Calculated properties

HfO2, antipolar o-phase (Pbca), Al on 6.25% of cation sites, 1.56% of O sites vacant for charge compensation and another 1.56% of O sites vacant without compensation, no applied stress, one SQS realization with cell contents Hf30Al2O62 | DFT-PBEsol (remark: not checked against measurements) | shortest edge of the pseudocubic cell: 4.980 Å | middle edge of the pseudocubic cell: 5.013 Å | longest edge of the pseudocubic cell: 5.185 Å
aluminum-doped HfO2, monoclinic P21/c polymorph, 6.25% cation-site substitution, 1.56% of O sites vacant as compensation, epitaxially strained to the (001) plane of the polar phase at 0% biaxial strain, in its own lowest-energy orientation, single Hf30Al2O63 SQS | DFT (LDA) (remark: not checked against measurements) | shortest edge of the pseudocubic cell: 4.959 Å | middle edge of the pseudocubic cell: 5.167 Å | longest edge of the pseudocubic cell: 5.200 Å
Ba-doped tetragonal (P42/nmc) HfO2 with Ba on 3.12% of cation sites and compensating vacancies on 1.56% of O sites, epitaxially strained to the (001) plane of the polar phase at +1% biaxial strain, in its own lowest-energy orientation, single Hf31BaO63 SQS | DFT-PBEsol (remark: not checked against measurements; the tetragonal cell is distorted, and is tetragonal only on average) | shortest edge of the pseudocubic cell: 5.070 Å | middle edge of the pseudocubic cell: 5.071 Å | longest edge of the pseudocubic cell: 5.301 Å
tetragonal (P42/nmc) Hf0.5Zr0.5O2 with Ce on 12.5% of the cation sites, stress-free, one quasi-random Hf14Zr14Ce4O64 cell | DFT-r2SCAN (remark: the tetragonal cell has distorted in this method) | shortest edge of the pseudocubic cell: 5.135 Å | middle edge of the pseudocubic cell: 5.138 Å | longest edge of the pseudocubic cell: 5.248 Å
ZrO2, antipolar o-phase (Pbca), Sc on 6.25% of cation sites, 1.56% of O sites vacant for charge compensation and another 1.56% of O sites vacant without compensation, no applied stress, one SQS realization with cell contents Zr30Sc2O62 | r²SCAN+rVV10 (remark: not checked against measurements) | shortest edge of the pseudocubic cell: 5.031 Å | middle edge of the pseudocubic cell: 5.086 Å | longest edge of the pseudocubic cell: 5.247 Å
P21/c monoclinic phase of ZrO2 with Ce dopants occupying 6.25% of cation sites, epitaxially strained to the (001) plane of the polar phase at +1% biaxial strain, in its own lowest-energy orientation, single Zr30Ce2O64 SQS | DFT-r2SCAN (remark: not checked against measurements) | shortest edge of the pseudocubic cell: 5.149 Å | middle edge of the pseudocubic cell: 5.292 Å | longest edge of the pseudocubic cell: 5.358 Å
polar orthorhombic (Pca21) Hf0.5Zr0.5O2 with Ce on 6.25% of the cation sites, epitaxially strained to the (001) plane of the polar phase at +2% biaxial strain, in its own lowest-energy orientation, single Hf15Zr15Ce2O64 SQS | DFT (LDA) (remark: not checked against measurements) | shortest edge of the pseudocubic cell: 4.956 Å | middle edge of the pseudocubic cell: 5.125 Å | longest edge of the pseudocubic cell: 5.319 Å
Hf0.5Zr0.5O2, antipolar o-phase (Pbca), Ge on 6.25% of cation sites, 3.12% of O sites vacant and uncompensated, no applied stress, one SQS realization with cell contents Hf15Zr15Ge2O62 | DFT (LDA) (remark: not checked against measurements) | shortest edge of the pseudocubic cell: 4.956 Å | middle edge of the pseudocubic cell: 5.039 Å | longest edge of the pseudocubic cell: 5.200 Å